compound	space group	method	volume [Å³/atom]
CoAu4Cu3	P3m1	EAM (force field)	14.6